clean AlN(11-20) slab, neutral Sb atom on N's site, 1.07 nm² supercell by RPBE//r2SCAN+rVV10 (remark: r2SCAN+rVV10 missed its lab check; includes a rearrangement of the surface) => ΔE<sub>seg</sub> from layer 5 to the surface layer (negative = favourable) -7.38 eV, segregation energy from the fifth atomic layer to the second atomic layer (negative if favourable) -1.70 eV, E<sub>seg</sub> (layer 5 → layer 3), negative if favourable -0.67 eV, segregation energy from the fifth atomic layer to the fourth atomic layer (negative if favourable) -0.11 eV
(111)A-oriented GaAs with a clean 2×2 surface, neutral Be atom on Ga's site, 1.66 nm² surface cell by rev-vdW-DF2//r2SCAN+rVV10 (remark: r2SCAN+rVV10 missed its lab check; a carrier lies partly on the slab's underside) => segregation energy to the first atomic layer from the fifth (negative values favor segregation) 0.31 eV, E<sub>seg</sub> (atomic layer 5 → 3, negative if favorable) 0.02 eV
clean AlN(11-20), neutral Zn atom on Al's site, 1.07 nm² cell by RPBE//r2SCAN+rVV10 (remark: r2SCAN+rVV10 missed its lab check) => ΔE<sub>seg</sub> from layer 5 to the surface layer (negative = favourable) -1.02 eV, segregation energy from the fifth atomic layer to the second atomic layer (negative if favourable) -0.09 eV, E<sub>seg</sub> (layer 5 → layer 3), negative if favourable -0.11 eV, segregation energy from the fifth atomic layer to the fourth atomic layer (negative if favourable) 0.08 eV